At the HSE06 level, Li2TiWO6 (space group R3) (uniaxially strained by +2.4% along [0001]) shows a theoretical energy band gap of 4.3 eV.
At the HSE06@PBE level, Ga3AlP2As2 (space group Pm) (under biaxial strain of +1.6% in the (001) plane, other dimensions fixed) shows a theoretical energy band gap of 1.7 eV.
According to LDA, In4AlGa3N7P (space group Pm) (+4.5% biaxial strain parallel to (001)) has a theoretical energy band gap of 0.0 eV.
According to GW (G0W0@PBE), wurtzite tin monocarbide (space group P63mc) (+1.5% biaxial strain parallel to (0001)) has a theoretical energy band gap of 1.1 eV.
At the GLLB-SC level, Mo2S3Te (space group P3m1) (-4.5% biaxial strain parallel to (0001)) shows a theoretical energy band gap of 0.7 eV.
According to HSE06@PBE, SnHfSiO6 (space group P2) (+1% biaxial strain parallel to (001)) has a theoretical energy band gap of 5.1 eV.
According to rev-vdW-DF2, GeAs2S2Te2 (space group R3m) (remark: doubtful: the gap is so narrow that the bands may be crossed or inverted) has a theoretical energy band gap of 0.1 eV.
At the PBEsol level, InAlO3 (space group C2/m) shows a theoretical energy band gap of 2.5 eV.